Simulation summary

r²SCAN+U run on RbKEu2Bi2 (space group #99) finished: Curie–Weiss temperature = -17 K
r2SCAN meta-GGA run on Co–Ta metallic glass (83 at.% Co and 17 at.% Ta) (remark: a learned potential made the glass; the density missed its lab check) finished: mean coordination by solid-angle shells = 12.530, mean bond length by solid-angle shells = 2.573 Å
r²SCAN + spin-orbit coupling run on YCrIrO6 (space group #163) finished: orbital moment μL of Ir for spins parallel to the c axis = 0.023 μB, orbital moment μL of O for spins parallel to the c axis = 0.014 μB, orbital moment μL of Ir with magnetisation parallel to [1 −1 0] = 0.042 μB, orbital moment μL of O with magnetisation parallel to [1 −1 0] = 0.013 μB
r²SCAN+rVV10 run on Ba12As5N2 (space group #12) finished: closest Ba–N contact distance = 2.75 Å, closest Ba–As contact distance = 3.28 Å
r²SCAN + spin-orbit coupling run on La3CuSnS7 (space group #173) finished: undoped a-axis Seebeck coefficient at 900 K = -57 uV/K, intrinsic Scc(900 K) = -1148 uV/K
r2SCAN meta-GGA run on HfTiFe2Ir2Al2 (space group #115) finished: electric field gradient Vzz at Hf = -0.121 ×10²¹ V/m², modulus of the hafnium nuclear quadrupole coupling e²Qq/h = 9.90 MHz, highest nuclear quadrupole resonance frequency of hafnium = 2.12 MHz
r2SCAN meta-GGA run on Ti5AgSb3 (space group P63/mcm) finished: elastic anisotropy (universal index) = 0.24
r2SCAN meta-GGA run on NbPtB (space group Cmcm) finished: electric field gradient Vzz at Pt = -10.7 ×10²¹ V/m², quadrupole asymmetry parameter for platinum = 0.23
r2SCAN meta-GGA run on ZrCu (space group #8) finished: Curie point temperature = 6.2 K, magnetic transition temperature from mean-field theory (MFT) = 8.1 K, Curie–Weiss temperature = 7.9 K, spin wave (SW) bandwidth WSW = 38 meV
r²SCAN+rVV10 run on La6BiAs4 (space group Cmcm) finished: electric field gradient Vzz at Bi = -20.3 ×10²¹ V/m², modulus of the bismuth nuclear quadrupole coupling e²Qq/h = 207 MHz, highest nuclear quadrupole resonance frequency of bismuth = 32.5 MHz
HSE06 + spin-orbit coupling run on AgCuHgSiS4 (space group I-4), holes finished: maximum S²σ/τ at 300 K = 32 ×10¹⁰ W/(m K² s), maximum S²σ/τ at 600 K = 67 ×10¹⁰ W/(m K² s), maximum S²σ/τ at 900 K = 81 ×10¹⁰ W/(m K² s)
HSE06 + spin-orbit coupling run on Re2SbO6 (space group #15) finished: intrinsic Seebeck coefficient at 300 K with DOS scattering = 4 uV/K
r²SCAN+rVV10 run on ScIrCl6 (space group #5) finished: modulus of the iridium nuclear quadrupole coupling e²Qq/h = 28.4 MHz, highest nuclear quadrupole resonance frequency of iridium = 14.7 MHz
r²SCAN+rVV10 run on C2/c ZnSiO3(100) on P63mc GaN(10-10) finished: interface dipole = -0.55 eV
r2SCAN meta-GGA run on Zr6NbAu (space group #139) finished: modulus of the gold nuclear quadrupole coupling e²Qq/h = 24.6 MHz, highest nuclear quadrupole resonance frequency of gold = 12.3 MHz
r2SCAN meta-GGA run on VIr4Ga3 (space group I4/mmm) finished: modulus of the iridium nuclear quadrupole coupling e²Qq/h = 282 MHz, highest nuclear quadrupole resonance frequency of iridium = 148 MHz
r²SCAN + spin-orbit coupling run on Fe12Ge3As2 (space group #155) finished: orbital moment μL of Ge for spins parallel to the c axis = -0.002 μB, Ge orbital moment for magnetization along the a axis = -0.001 μB
HSE06 hybrid DFT run on Ca2La3N4 (space group #12) finished: calculated band gap = 0.5 eV
r2SCAN meta-GGA run on Ta2Ir2GaSb (space group #122) finished: electric field gradient Vzz at Ir = -11.4 ×10²¹ V/m², quadrupole asymmetry parameter for iridium = 0.90
r2SCAN meta-GGA run on Y4CoSe3 (space group P2/c) finished: mean spins by Hirshfeld partitioning (Co) = 0.56 μB
HSE06 + spin-orbit coupling run on Sr2Te3O8 (space group C2/c), electrons finished: Seebeck coefficient (1e+21 cm⁻³ doping, 300 K) = -67 uV/K
r2SCAN meta-GGA run on CaCoRu2B2 (space group #65) finished: electric field gradient Vzz at B = 0.56 ×10²¹ V/m², quadrupole asymmetry parameter for boron = 0.20, modulus of the boron nuclear quadrupole coupling e²Qq/h = 0.545 MHz, highest nuclear quadrupole resonance frequency of boron = 0.274 MHz
r2SCAN meta-GGA run on manganese monoselenide (MnSe) (space group #38) finished: antiferromagnetic-to-paramagnetic transition temperature = 244 K, magnetic transition temperature from mean-field theory (MFT) = 653 K, spin wave (SW) bandwidth WSW = 81 meV, maximum spin-wave velocity = 15 km s⁻¹, lowest spin-wave speed c_min = 5.4 km s⁻¹ [lab value: MnSe (NaCl type, Fm-3m): Néel temperature 150 K (approximate value)]
r²SCAN+rVV10 run on Sn-terminated Ti2SnC(0001)/Bi(0001) interface finished: min(W_sep, 2γ_metal) = 0.47 J/m2